Calculated properties

formula, case, theory, remark, interaction energy (1 Å apart) [eV], interaction energy (1.1 Å apart) [eV], interaction energy (1.2 Å apart) [eV], interaction energy (1.3 Å apart) [eV], interaction energy (1.4 Å apart) [eV], interaction energy (1.6 Å apart) [eV]
isolated Cr⁰–Cs⁰ atom pair, "lowest state found, E(AB) − E(A) − E(B)", scalar-relativistic MP2, not checked against measurements, 171.0, 112.0, 75.43, 50.53, 33.60, 16.09